DFT results

| crystal | system | functional | remark | gas-phase electronic contribution to the activation free energy at 25 °C [kJ mol⁻¹] | solvation contribution to the Gibbs free energy of activation (implicit solvent, 25 °C) [kJ mol⁻¹] | ΔZPVE term in ΔG‡ (25 °C) [kJ mol⁻¹] | thermal enthalpy part of the Gibbs energy barrier at 25 °C [kJ mol⁻¹] | contribution of the entropy of activation to ΔG‡ at 25 °C (−TΔS‡) [kJ mol⁻¹] |
|---|---|---|---|---|---|---|---|---|
| the aqueous cleavage of the Zn-O bond of Zn(OH)(H2O)2-OZn(OH)(H2O)2 (a cluster model of an oxide of In, Ga, Zn or Sn, such as IGZO or ITO) by OH⁻ | 3 further explicit waters, etchant at 1 mol/L, hydrolysis | ωB97M-V/SMD//B3LYP-D4 | this method missed its lab check; the metal has fewer neighbors than in many solids, so may react far more easily than its film; the metal may hold too few waters; ωB97M-V's barriers on metals are below measured ones; forms with a further bridge, which can be much lower, were left out | 53.1 | -9.3 | -3.2 | -1.3 | 2.7 |
| Si wet-etch reaction in which two HF molecules cleave the Si-Si bond of the model cluster SiH2(SiH3)-SiH3 in water | 3 further explicit waters, etchant at 1 mol/L, its parts already together, direct path with no adduct | ωB97M-V/SMD//B3LYP-D4 | this method missed its lab check | 105.8 | -32.5 | -2.0 | 1.5 | 48.9 |
| oxidation of the Si–Si bond in the silicon cluster model Si(SiH3)2(OH)-SiH3 by HO2⁻ in aqueous solution | 6 further explicit waters, etchant at 1 mol/L, multistep oxidation | ωB97M-V/SMD//B3LYP-D4 | this method missed its lab check | 0.9 | 24.6 | 1.8 | -3.1 | 9.0 |
| the aqueous cleavage of the Si-N bond of Si(NH2)3-N(CH3)2 (a cluster model of SiCN) by HF | 3 further explicit waters, etchant at 1 mol/L, associative path | ωB97M-V/SMD//B3LYP-D4 | this method missed its lab check; ωB97M-V's Si-N barriers are far below those from measured etch rates | 16.7 | -1.5 | 4.2 | -3.3 | 7.3 |
| aqueous oxidation of the Ge-Ge bond of GeH(GeH3)(SiH3)-GeH3 (a cluster model of SiGe) by peracetic acid | 3 further explicit waters, etchant at 1 mol/L, one-step oxidation | ωB97M-V/SMD//B3LYP-D4 | this method missed its lab check; B3LYP-D4 and ωB97M-V disagree, so the saddle may be misplaced; probably too high, as this functional overestimates saddles with a long O-O bond; ωB97M-V's barriers for Ge and SiGe are far above those from measured etch rates | 105.1 | -5.0 | 0.2 | 2.2 | 51.6 |
| Zr-N bond-breaking reaction in wet etching of an oxidized zirconium nitride surface (modeled as the cluster Zr(OH)3-NH2) by aqueous HF | 3 further explicit waters, etchant at 1 mol/L, a path on which the metal first binds the new group | ωB97M-V/SMD//B3LYP-D4 | this method missed its lab check; the metal has fewer neighbors than in many solids, so may react far more easily than its film; the metal may hold too few waters; ωB97M-V's barriers on metals are below measured ones | 52.0 | -2.6 | -0.4 | -1.7 | 2.3 |
| aqueous cleavage of the Si-O bond of SiF2-O in the ring SiF2O(SiH2O)3 (a cluster model of SiO2) by HF | 3 further explicit waters, etchant at 1 mol/L, associative path | ωB97M-V/SMD//B3LYP-D4 | this method missed its lab check | 39.9 | -64.0 | 9.2 | -1.2 | 58.4 |
| the aqueous cleavage of the Si-C bond of SiF3-CH3 (a cluster model of a low-k organosilicate) by water | no further explicit waters, etchant at 1 mol/L, direct path with no adduct | ωB97M-V/SMD//B3LYP-D4 | this method missed its lab check | 181.1 | -8.8 | -3.9 | -3.3 | 29.1 |
| Ge–Si scission by 2 HF(aq) in the GeH2(SiH3)-SiH3 cluster representing SiGe | 3 further explicit waters, etchant at 1 mol/L, its parts already together, direct path with no adduct | ωB97M-V/SMD//B3LYP-D4 | this method missed its lab check; ωB97M-V's barriers for Ge and SiGe are far above those from measured etch rates | 190.9 | -57.4 | -3.4 | 2.6 | 46.1 |
| aqueous-phase indium–arsenic bond oxidation of In(OH)2(H2O)-AsH2 (a model cluster for InAs) with H2O2 as the oxidizing agent and H3O⁺ present | 3 further explicit waters, etchant at 1 mol/L, its parts already together, multistep oxidation | ωB97M-V/SMD//B3LYP-D4 | this method missed its lab check; B3LYP-D4 and ωB97M-V disagree, so the saddle may be misplaced; probably too high, as this functional overestimates saddles with a long O-O bond; the metal has fewer neighbors than in many solids, so may react far more easily than its film; the metal may hold too few waters; ωB97M-V's barriers on metals are below measured ones | 219.5 | -68.7 | -16.4 | 4.5 | -11.4 |
| Si–N bond cleavage by aqueous HF2⁻ in the silicon nitride cluster model SiF3-NHSiH3 | no further explicit waters, etchant at 1 mol/L, associative path | ωB97M-V/SMD//B3LYP-D4 | this method missed its lab check; with so few waters the separated reactants lie too high, so the etchant seems too reactive; ωB97M-V's Si-N barriers are far below those from measured etch rates | 98.0 | -64.0 | 0.9 | -3.2 | 7.7 |
| aqueous reaction in which HF breaks the Ge-Ge bond of the Ge model cluster Ge(GeH3)2(OH)-GeH3 | 3 further explicit waters, etchant at 1 mol/L, direct path with no adduct | ωB97M-V/SMD//B3LYP-D4 | this method missed its lab check; ωB97M-V's barriers for Ge and SiGe are far above those from measured etch rates | 116.6 | -36.3 | 3.3 | -0.1 | 52.2 |
| the aqueous cleavage of the Si-N bond of Si(OSiH3)(NH2)2-NHSiH3 (a cluster model of silicon oxynitride) by H3PO4 | 3 further explicit waters, etchant at 1 mol/L, associative path | ωB97M-V/SMD//B3LYP-D4 | this method missed its lab check; probably overstates the barrier, as another protonated group would leave first; ωB97M-V's Si-N barriers are far below those from measured etch rates | 102.7 | -62.7 | -2.4 | -5.7 | 12.4 |
| the aqueous cleavage of the Al-O bond of Al(OH)2(H2O)-OSi(OH)3 (a cluster model of a silicate of Al) by water | 3 further explicit waters, in pure water, hydrolysis | ωB97M-V/SMD//B3LYP-D4 | this method missed its lab check; the metal has fewer neighbors than in many solids, so may react far more easily than its film; the metal may hold too few waters; ωB97M-V's barriers on metals are below measured ones; forms with a further bridge, which can be much lower, were left out | 49.2 | -4.8 | -4.4 | -1.2 | 1.9 |
| the aqueous cleavage of the Ge-H bond of GeH2(SiH3)-H (a cluster model of SiGe) by HF | 3 further explicit waters, etchant at 1 mol/L, direct path with no adduct | ωB97M-V/SMD//B3LYP-D4 | this method missed its lab check; ωB97M-V's barriers for Ge and SiGe are far above those from measured etch rates | 128.9 | -27.3 | -2.1 | 0.2 | 46.6 |
| the aqueous cleavage of the Sn-O bond of Sn(OH)3-OSn(OH)3 (a cluster model of SnO2) by HCl | 3 further explicit waters, etchant at 1 mol/L, its parts already together, a path on which the metal first binds the new group | ωB97M-V/SMD//B3LYP-D4 | this method missed its lab check; the metal has fewer neighbors than in many solids, so may react far more easily than its film; the metal may hold too few waters; ωB97M-V's barriers on metals are below measured ones; forms with a further bridge, which can be much lower, were left out | 17.9 | 23.8 | 1.9 | -2.7 | 5.5 |
| acid hydrolysis of the Si-O bond in the silicon oxynitride cluster model Si(NH2)(OH)2-OSiH3 by aqueous H3O⁺ | 3 further explicit waters, etchant at 1 mol/L, associative path | ωB97M-V/SMD//B3LYP-D4 | this method missed its lab check; probably overstates the barrier, as another protonated group would leave first | 33.8 | -0.4 | -4.5 | -1.7 | 3.6 |
| reaction of H2SO4 with Si(OSiH3)3–OH (model compound for SiO2) that cleaves the Si–O linkage in aqueous solution | 3 further explicit waters, etchant at 1 mol/L, its parts already together, associative path | ωB97M-V/SMD//B3LYP-D4 | this method missed its lab check | -65.9 | 65.5 | 9.4 | -2.3 | 66.9 |
| the aqueous oxidation of the Si-Si bond of Si(OH)3-SiH3 (a cluster model of silicon) by peracetic acid | 3 further explicit waters, etchant at 1 mol/L, multistep oxidation | ωB97M-V/SMD//B3LYP-D4 | this method missed its lab check | -2.5 | 20.1 | 8.7 | -4.2 | 61.8 |
| reaction of the NH2O⁻ anion with Si(OH)3–OSiH3 (model compound for SiO2) that cleaves the Si–O linkage in water | 3 further explicit waters, etchant at 1 mol/L, associative path | ωB97M-V/SMD//B3LYP-D4 | this method missed its lab check | 48.3 | 4.2 | -2.3 | -2.3 | 8.2 |
| reaction of HF with Ga(OH)2(H2O)–SbH2 (model compound for GaSb) that cleaves the Ga–Sb linkage in aqueous solution | 3 further explicit waters, etchant at 1 mol/L, a path on which the metal first binds the new group | ωB97M-V/SMD//B3LYP-D4 | this method missed its lab check; the metal has fewer neighbors than in many solids, so may react far more easily than its film; the metal may hold too few waters; ωB97M-V's barriers on metals are below measured ones | 147.7 | -28.7 | -14.8 | -3.3 | 7.9 |
| H3PO4-mediated Si–N bond cleavage in the Si(NHSiH3)2(OH)-NHSiH3 cluster model of SiN_x in water | 3 further explicit waters, etchant at 1 mol/L, associative path | ωB97M-V/SMD//B3LYP-D4 | this method missed its lab check; the vibrations don't confirm a saddle; ωB97M-V's Si-N barriers are far below those from measured etch rates | -124.2 | 85.5 | 17.8 | -4.7 | 68.7 |
| the aqueous cleavage of the Si-O bond of Si(OH)3-OH by two HF | 3 further explicit waters, etchant at 1 mol/L, its parts already together, associative path | ωB97M-V/SMD//B3LYP-D4 | this method missed its lab check | -30.0 | 14.8 | 14.9 | -3.2 | 59.1 |
| aqueous cleavage of the Si-O bond of Si(CH(CH3)2)(OH)2-OSiH3 (a cluster model of a low-k film or a silane's monolayer) by HF | 3 further explicit waters, etchant at 1 mol/L, associative path | ωB97M-V/SMD//B3LYP-D4 | this method missed its lab check | 14.3 | -13.0 | 10.1 | -1.8 | 56.0 |
| the aqueous cleavage of the Si-Ge bond of SiH(GeH3)F-GeH3 (a cluster model of SiGe) by HF | 3 further explicit waters, etchant at 1 mol/L, associative path | ωB97M-V/SMD//B3LYP-D4 | this method missed its lab check; ωB97M-V's barriers for Ge and SiGe are far above those from measured etch rates | 102.8 | -75.2 | 2.4 | 2.1 | 46.5 |
| reaction in water in which peracetic acid oxidizes the Si–Si bond of SiH2(OH)–SiH3 (a molecular model of silicon) | 3 further explicit waters, etchant at 1 mol/L, multistep oxidation | ωB97M-V/SMD//B3LYP-D4 | this method missed its lab check | 22.3 | 0.0 | 6.7 | -3.6 | 59.2 |
| H2O2-mediated oxidation of the SiGe model compound Ge(GeH3)2(SiH3)–H at the Ge–H bond in water | 3 further explicit waters, etchant at 1 mol/L, one-step oxidation | ωB97M-V/SMD//B3LYP-D4 | this method missed its lab check; B3LYP-D4 and ωB97M-V disagree, so the saddle may be misplaced; probably too high, as this functional overestimates saddles with a long O-O bond; ωB97M-V's barriers for Ge and SiGe are far above those from measured etch rates | 76.7 | 34.6 | -6.1 | 1.8 | 49.5 |
| Si-O acid hydrolysis step in wet etching of Ga silicate with aqueous H3O⁺ (cluster model Si(OH)3-OGa(OH)2(H2O)) | 3 further explicit waters, etchant at 1 mol/L, associative path | ωB97M-V/SMD//B3LYP-D4 | this method missed its lab check; the metal has fewer neighbors than in many solids, so may react far more easily than its film; the metal may hold too few waters; forms with a further bridge, which can be much lower, were left out | 55.4 | 11.8 | -8.0 | -3.3 | 6.1 |
| reaction of HF with Ti(OH)2F–OTi(OH)3 (model compound for TiO2) that cleaves the Ti–O linkage in aqueous solution | 3 further explicit waters, etchant at 1 mol/L, a path on which the metal first binds the new group | ωB97M-V/SMD//B3LYP-D4 | this method missed its lab check; the metal has fewer neighbors than in many solids, so may react far more easily than its film; the metal may hold too few waters; ωB97M-V's barriers on metals are below measured ones; forms with a further bridge, which can be much lower, were left out | 57.0 | 7.6 | -12.6 | 1.7 | -6.2 |
| the aqueous cleavage of the Si-O bond of Si(OH)F2-OSiH3 (a cluster model of SiO2) by F⁻ with NH4⁺ | 3 further explicit waters, etchant at 1 mol/L, its parts already together, associative path | ωB97M-V/SMD//B3LYP-D4 | this method missed its lab check | 99.3 | -36.3 | -10.8 | -6.6 | 14.4 |
| the aqueous cleavage of the Si-O bond of SiF3-OB(OH)3⁻ (a cluster model of borosilicate glass) by acid hydrolysis with H3O⁺ | 3 further explicit waters, etchant at 1 mol/L, associative path | ωB97M-V/SMD//B3LYP-D4 | this method missed its lab check | 105.6 | -80.7 | -5.6 | -4.4 | 10.3 |
| aqueous cleavage of the Si-O bond of Si(OH)2-O in the ring Si(OH)2O(Si(OH)2O) (a cluster model of strained SiO2) by acid hydrolysis with H3O⁺ | 3 further explicit waters, etchant at 1 mol/L, associative path | ωB97M-V/SMD//B3LYP-D4 | this method missed its lab check; the vibrations don't confirm a saddle; probably too high, as the hydronium must stay beside the bond | 1.8 | -24.4 | 11.0 | -3.3 | 59.7 |